Computed values

formula	space group	case	functional	result
Cu3Ga intermetallic	I4/mmm	-	isotropic Eliashberg theory in r2SCAN	superconducting temperature by isotropic Eliashberg theory 0.0 K
Hf3Sn	P63/mmc	(0001) surface	DFT (r2SCAN)	surface energy 1.56 J/m2
β-vanadyl sulfate	Pnma	-	r2SCAN+rVV10	largest atomic moment 0.72 μB; magnetisation 0.00 T; lead of parallel spins over the best other order -3 meV per magnetic atom
F5TeTl	Pnma	-	DFT (r2SCAN)	electronic permittivity by r2SCAN 2.79